First-principles data

Q: What does r2SCAN give for neutral C_i in Ni7Si in Fm-3m, no. 225 (Ni-rich limit, 32-atom supercell)?
A: The defect formation energy is 1.83 eV.

Q: What does LDA give for a neutral Na interstitial in CsNaHgS2 in C2/m (30-atom cell, from the pure elements) (remark: doubtful: it includes the strain energy of another functional's geometry)?
A: The defect formation energy is 0.32 eV.